## SnSi2 [P3m1], (11-20) surface, 8.2 Å film, hydrogen-capped
DFT (PBE) results
remark: doubtful: it includes the strain energy of another functional's geometry
γ (relative to bulk and molecular H2): 0.047 J/m2

## trigonal magnesium sulfide (MgS) [P3m1, #156], neutral missing Mg atom (VMg) (site 6 of 8), Mg-rich limit, 64-atom supercell
r2SCAN meta-GGA results
E_form: 6.37 eV

## rhombohedral gallium aluminum oxide (GaAlO3) [R32, #155]
DFT (PBEsol) results
volume per atom: 9.1 A^3/atom

## trigonal scandium indium nitride (Sc2InN3) [P-3m1, #164]
r2SCAN meta-GGA results
volume per atom: 11.8 A^3/atom

## rhombohedral BiSbSe3 [R3m, #160]
PBE+D3(BJ) results
lattice parameter a: 4.085 angstrom
lattice parameter c: 28.24 angstrom
ρ_calc: 6.928 g/cc
average nearest-neighbor distance: 2.865 angstrom
avg. interlayer spacing: 9.413 angstrom

## monoclinic Hg2PbSeTe2 [Cm, #8]
r2SCAN meta-GGA results
volume per atom: 33.9 A^3/atom

## rhombohedral aluminum gallium sulfide (AlGaS3) [R3c, #161]
HSE06 hybrid DFT results
theoretical band-gap energy: 2.62 eV

## orthorhombic tungsten molybdenum silicide (WMo2Si6) [C222, #21]
PET-OMat-S+D3(BJ) (machine-learned potential) results
VRH shear modulus G: 148.3 GPa
isotropic Young's modulus in the Voigt–Reuss–Hill (VRH) scheme: 364.3 GPa
ν_H: 0.228
longitudinal wave speed c_L in a polycrystal: 7.413 km s⁻¹
transverse elastic wave velocity in the polycrystal: 4.400 km s⁻¹
Debye temperature derived from elastic moduli: 615.2 K